First-principles data

Within r²SCAN+rVV10 with HSE06 band edges, F on Se's site in orthorhombic Sb2Se3 (space group Pnma) (on the 4c site with 3 Sb neighbours at a mean 2.87 Å, with the pure elements as reservoirs) (remark: not checked against measurements) is found to have a midgap formation energy of -2.34 eV and a most stable charge state with the Fermi level at midgap of 1 e.